Simulation summary

formula & case & functional & remark & I$_{IR}$ per cell (E ⊥ surface) [km/mol] \\
\hline
hydroxylated α-quartz SiO$_{2}$(0001) with 9.7 geminal Si–OH per nm² & band of the Si-O stretch of OH bonded to Si (the lower in wavenumber of 2 such; one mode per cell) at the reacting site after the step O-H* + SiMe3(NMe2) → O-SiMe3* + HNMe2, 1.4 nm² cell & PBEsol & not checked against measurements; the product may have lower forms; less sure, as it couples to atoms that were held & 3.3 \\